Calculated properties

Calculations on monoclinic Ga3PAs2 [Cm] (+2.4% uniaxial strain along [001]) with PBE yield a hole mass (harmonic mean over directions) of 0.103 m_e, an energy relative to the unstrained cell of 3.744 meV/atom and a uniaxial stress, positive in tension of 2.278 GPa. With PBE0@PBE, we obtain for trigonal potassium zinc lanthanum hydride KZnLaH6 [P3m1] (+3% shear strain between [0001] and [1-100]) a calculated band gap of 3.53 eV. With PBE, we obtain for half-Heusler YPdBi a volume of 25.4 Å³/atom. With PET-OMAD-S (machine-learned potential), we obtain for SnGe [P63/mmc] a shear modulus (Hill average) of 15.92 GPa, a Young's modulus (Hill average) of 43.87 GPa, an energy relative to the P3m1 structure of 77.86 meV/atom, a Poisson's ratio (Hill average) of 0.378, a longitudinal speed of sound in a polycrystal of 3.467 km/s and a transverse speed of sound in a polycrystal of 1.538 km/s. Calculations on trigonal B3NP2 [P3m1] with WC yield a hole mass (harmonic mean over directions) of 0.312 m_e. Calculations on a sheet of SnSeTe (+1.2% biaxial strain in its plane) with r2SCAN (remark: doubtful) yield an ionization energy of 5.47 eV. With PBEsol, we obtain for CrTaNb2N4 [R-3m] (remark: doubtful) a net moment of 0.27 μB/atom. With GFN1-xTB (tight binding), we obtain for GeSi2N4 [Pm] (+1% uniaxial strain along [010]) an energy relative to the unstrained cell of 1.052 meV/atom and a uniaxial stress, positive in tension of 2.950 GPa.